DFT results

Q: What does hybrid DFT (HSE06) give for a Mg-for-Hf substitution complexed with H at an interstitial site in o-HfO₂ in Pca2₁ (in its lowest form at each charge) (remark: the pair may not be bound; not checked against measurements)?
A: The thermodynamic transition level ε(-1/-3) relative to the valence band maximum at a hydrostatic volumetric strain of -1.5% is 4.566 eV, the thermodynamic transition level ε(-1/-3) relative to the valence band maximum at a hydrostatic volumetric strain of +1.5% is 4.471 eV, the (-1/-3) charge transition level above the VBM at -2% biaxial strain in the (001) plane is 4.531 eV, the (-1/-3) charge transition level above the VBM at +2% biaxial strain in the (001) plane is 4.471 eV, the ε(-1/-3) − E_VBM under [100] uniaxial stress at -1% strain is 4.495 eV and the ε(-1/-3) − E_VBM under [100] uniaxial stress at +1% strain is 4.532 eV.

Task: estimate the hybrid DFT (HSE06) result for a Hg-for-Al substitution in AlN (in its lowest form at each charge) (remark: not checked against measurements).
Answer: thermodynamic transition level ε(0/-1) relative to the valence band maximum at a hydrostatic volumetric strain of -1.5% 1.242 eV, thermodynamic transition level ε(0/-1) relative to the valence band maximum at a hydrostatic volumetric strain of +1.5% 1.220 eV, (0/-1) charge transition level above the VBM at -2% biaxial strain in the (001) plane 1.292 eV, (0/-1) charge transition level above the VBM at +2% biaxial strain in the (001) plane 1.130 eV, CTL (0/-1) from the valence band edge at -1% strain, [100] uniaxial loading, most favourable orientation 1.249 eV and CTL (0/-1) from the valence band edge at +1% strain, [100] uniaxial loading, most favourable orientation 1.213 eV

Task: estimate the hybrid DFT (HSE06) result for a Ge-for-N substitution in beta-Si₃N₄ in P6₃/m (in its lowest form at each charge) (remark: its two charges lie on unlike sites or axes; not checked against measurements).
Answer: thermodynamic transition level ε(+1/-1) relative to the valence band maximum at a hydrostatic volumetric strain of -1.5% 3.044 eV, thermodynamic transition level ε(+1/-1) relative to the valence band maximum at a hydrostatic volumetric strain of +1.5% 3.142 eV, (+1/-1) charge transition level above the VBM at -2% biaxial strain in the (001) plane 2.650 eV, (+1/-1) charge transition level above the VBM at +2% biaxial strain in the (001) plane 3.535 eV, CTL (+1/-1) from the valence band edge at -1% strain, [100] uniaxial loading, most favourable orientation 2.937 eV and CTL (+1/-1) from the valence band edge at +1% strain, [100] uniaxial loading, most favourable orientation 3.085 eV

Task: estimate the hybrid DFT (HSE06) result for a Cd-for-Ga substitution in GaN (in its lowest form at each charge) (remark: not checked against measurements).
Answer: thermodynamic transition level ε(0/-1) relative to the valence band maximum at a hydrostatic volumetric strain of -1.5% 0.522 eV, thermodynamic transition level ε(0/-1) relative to the valence band maximum at a hydrostatic volumetric strain of +1.5% 0.522 eV, (0/-1) charge transition level above the VBM at -2% biaxial strain in the (001) plane 0.522 eV, (0/-1) charge transition level above the VBM at +2% biaxial strain in the (001) plane 0.410 eV, CTL (0/-1) from the valence band edge at -1% strain, [100] uniaxial loading, most favourable orientation 0.503 eV and CTL (0/-1) from the valence band edge at +1% strain, [100] uniaxial loading, most favourable orientation 0.516 eV

Task: estimate the hybrid DFT (HSE06) result for B at an interstitial site in α-quartz SiO₂ in P3₂21 (in its lowest form at each charge) (remark: a doubtful state; not checked against measurements).
Answer: thermodynamic transition level ε(+3/+1) relative to the valence band maximum at a hydrostatic volumetric strain of -1.5% 2.599 eV, thermodynamic transition level ε(+3/+1) relative to the valence band maximum at a hydrostatic volumetric strain of +1.5% 2.493 eV, (+3/+1) charge transition level above the VBM at -2% biaxial strain in the (001) plane 2.648 eV, CTL (+3/+1) from the valence band edge at -1% strain, [100] uniaxial loading, most favourable orientation 2.551 eV and CTL (+3/+1) from the valence band edge at +1% strain, [100] uniaxial loading, most favourable orientation 2.452 eV

Task: estimate the hybrid DFT (HSE06) result for an Ag-for-Si substitution in 4H-SiC (in its lowest form at each charge) (remark: not checked against measurements).
Answer: thermodynamic transition level ε(+1/0) relative to the valence band maximum at a hydrostatic volumetric strain of -1.5% 0.399 eV, thermodynamic transition level ε(+1/0) relative to the valence band maximum at a hydrostatic volumetric strain of +1.5% 0.372 eV, (+1/0) charge transition level above the VBM at -2% biaxial strain in the (001) plane 0.406 eV, (+1/0) charge transition level above the VBM at +2% biaxial strain in the (001) plane 0.225 eV, CTL (+1/0) from the valence band edge at -1% strain, [100] uniaxial loading, most favourable orientation 0.372 eV and CTL (+1/0) from the valence band edge at +1% strain, [100] uniaxial loading, most favourable orientation 0.373 eV

Task: estimate the hybrid DFT (HSE06) result for an Os-for-Zr substitution in monoclinic ZrO₂ (in its lowest form at each charge) (remark: the supercell may bias an open shell's anisotropy; not checked against measurements).
Answer: thermodynamic transition level ε(+1/0) relative to the valence band maximum at a hydrostatic volumetric strain of -1.5% 2.775 eV, thermodynamic transition level ε(+1/0) relative to the valence band maximum at a hydrostatic volumetric strain of +1.5% 2.776 eV, (+1/0) charge transition level above the VBM at -2% biaxial strain in the (001) plane 2.920 eV, (+1/0) charge transition level above the VBM at +2% biaxial strain in the (001) plane 2.693 eV, ε(+1/0) − E_VBM under [100] uniaxial stress at -1% strain 2.798 eV and ε(+1/0) − E_VBM under [100] uniaxial stress at +1% strain 2.736 eV

Q: What does hybrid DFT (HSE06) give for substitutional Ru in cubic C in Fd3̄m (in its lowest form at each charge)?
A: The thermodynamic transition level ε(0/-1) relative to the valence band maximum at a hydrostatic volumetric strain of -1.5% is 4.958 eV, the thermodynamic transition level ε(0/-1) relative to the valence band maximum at a hydrostatic volumetric strain of +1.5% is 4.900 eV, the E_v-referenced 0/-1 charge-state transition energy at -2% biaxial strain in the (001) plane, most favourable orientation is 4.818 eV, the E_v-referenced 0/-1 charge-state transition energy at +2% biaxial strain in the (001) plane, most favourable orientation is 4.552 eV, the CTL (0/-1) from the valence band edge at -1% strain, [110] uniaxial loading, most favourable orientation is 4.863 eV and the CTL (0/-1) from the valence band edge at +1% strain, [110] uniaxial loading, most favourable orientation is 4.810 eV.